Li2TiV2O6 (P-1) / r²SCAN with spin–orbit coupling / orbital moment of V with magnetisation in the [1 0.43 0.62] direction: -0.035 μ_B / orbital moment of V with magnetisation in the [1 0.04 −0.35] direction: -0.030 μ_B
TiNi5Pt6 (Cmmm) / r²SCAN with spin–orbit coupling / magnetic anisotropy constant K: 2.69 MJ/m³ / magnetocrystalline anisotropy energy: 0.54 meV per magnetic atom / anisotropy field Ba: 18 T / κ (magnetic hardness): 4.90 / theoretical limit of the magnetic energy product (BH)_max: 28 kJ/m³
CrCoSi2 (P21) / r²SCAN with spin–orbit coupling / orbital magnetic moment of chromium with spins along the a axis: 0.009 μ_B / orbital magnetic moment of cobalt with spins along the a axis: -0.005 μ_B / orbital moment μL of Cr for spins parallel to the c axis: 0.005 μ_B / orbital moment μL of Co for spins parallel to the c axis: -0.003 μ_B
Zr₇₃Cu₂₇ metallic glass (at.%) / r2SCAN meta-GGA (remark: a learned potential made the glass) / elastic modulus (E): 55.057 GPa
Pd₉PtAg₂ (P4/mmm) / r²SCAN with spin–orbit coupling / orbital moment μL of Pt for spins parallel to the c axis: 0.159 μ_B / m_orb(Pt) for M ∥ [110]: 0.244 μ_B
bilayer with PtS₂ on top of BiBrTe / r²SCAN+rVV10 with HSE06 band edges / conduction-band edge of PtS₂ above that of BiBrTe: 0.434 eV
LiRuTeO6 (P42nm) / r²SCAN with spin–orbit coupling / magnetic anisotropy constant K: -0.96 MJ/m³ / magnetocrystalline anisotropy energy: -0.57 meV per magnetic atom
I4₁md TaP(001)/P2₁ HfZrO₄(001) [ferroelectric hafnia (100)] / r²SCAN+rVV10 (remark: this method failed a lab check: work of separation) / work of separation W_sep: 1.70 J/m²
KBr₂F₈ (C2/m) / r²SCAN+rVV10 shifted to the HSE06 gap / α_dir(589 nm): 30 per μm
SrCa₃Pd (Pm3̄m) / r2SCAN meta-GGA / Vzz at the Sr nucleus: 0.00 ×10²¹ V/m² / Vzz at the Ca nucleus: -3.87 ×10²¹ V/m² / ηQ(Ca): 0.00 / absolute value of the nuclear quadrupole coupling constant of calcium: 3.82 MHz / highest-frequency Ca NQR line: 0.818 MHz / Vzz at the Pd nucleus: 0.00 ×10²¹ V/m²
La2IrPdP2 (P-6m2) / r2SCAN meta-GGA / Vzz at the Ir nucleus: 36.2 ×10²¹ V/m² / ηQ(Ir): 0.00
Fe₂Co (Cmcm) / r²SCAN with spin–orbit coupling / magnetic anisotropy constant K: 0.012 MJ/m³ / magnetocrystalline anisotropy energy: 0.0009 meV per magnetic atom
BaLaAuTeSe₂ (Cmcm) / r²SCAN with spin–orbit coupling / undoped Seebeck coefficient at 600 K in the density-of-states scattering model: 275 μV/K
AgGeSbO₅ (C2/c), vanadium substituting for Sb, in the growth that favours it most / r²SCAN with HSE06 band edges / formation energy at the VBM for charge state 0: 0.98 eV / formation energy at the VBM for charge state -1: 2.78 eV
HgCr₅Se₈ (C2/m) / r2SCAN meta-GGA / Vzz at the Hg nucleus: 3.05 ×10²¹ V/m² / ηQ(Hg): 0.01 / absolute value of the nuclear quadrupole coupling constant of mercury: 28.6 MHz / highest-frequency Hg NQR line: 14.3 MHz
I4̄2d ZnGeP₂(101) covered by I4̄2d CuAlS₂(101), coincidence cell 2 / r²SCAN+rVV10 (remark: this method missed its lab check) / valence-band edge of CuAlS₂ above that of ZnGeP₂: -0.33 eV / conduction-band edge of CuAlS₂ above that of ZnGeP₂: 0.51 eV